Simulation summary

Crystal	Symmetry	System	Method	Bulk value of the shortest Zr bond length [Å]	Löwdin atomic charge on Zr (bulk) [e]
Ru	P63/mmc	Zr on Ru's site at the basal ⟨a⟩ edge dislocation, Burgers vector 1/3⟨11-20⟩, line along ⟨1-100⟩, glide plane (0001), one defect per 9.3 Å of line	PBEsol	2.69	0.03
Mo	Im3̄m	Zr solute substituting for Mo at the screw dislocation with Burgers vector 1/2⟨111⟩, b = 1/2⟨111⟩, line direction ⟨111⟩, defect spacing of 8.1 Å along the line	PBEsol	2.76	-0.11